Computed values

* 4H-SiC (space group P63mc), Ge on Si's site next to a vacancy of C, 4H polytype, charge -1, spin 1/2, on the hexagonal site of C and the hexagonal site of Si, about C1 symmetry, nucleus: C with 4 Si at 1.87 to 1.89 Å, 4.81 Å from the atom with the most spin: DD-PBE0 on HSE06 geometries A$_{iso}$(¹³C) 20.9 MHz, b(¹³C) (where A∥ = a + 2b) 3.19 MHz, spin density integrated over the atom's Voronoi cell 0.033 electrons